hydroxylated m-HfO2(001) at a bridging OH coverage of 7.6 nm⁻², C atom (in C8H24N4Ta; bonded to 3 H and N; one of 8 alike) of the adsorbed product of the step O-H* + Ta(NMe2)5 → O-Ta(NMe2)4* + HNMe2, at a coverage of 0.95/nm² | PBEsol ΔSCF on r²SCAN+rVV10 geometries (remark: its lab check passed, but had no case like this; the product may have lower forms) | core-level C 1s binding energy (from the vacuum level of the adsorbate-free surface, calibrated to one measured line): 290.45 eV